InGa7As7Se (space group P1), two solute atoms far from each other by PBEsol => defect pairing energy (negative when pairing is favourable) 0.120 eV
In2Si25C27 (space group R3m), two solute atoms far from each other by PBE (remark: doubtful: it includes the strain energy of another functional's geometry) => defect pairing energy (negative when pairing is favourable) -0.372 eV
Ge3Si12P (space group P1), pair arrangement: intermediate by r2SCAN (remark: doubtful) => defect pairing energy (negative when pairing is favourable) -0.003 eV
Mg6Zn6S5ClSe6 (space group Cm), two solute atoms far from each other by r²SCAN+D3(BJ)-ATM (remark: doubtful) => defect pairing energy (negative when pairing is favourable) 0.190 eV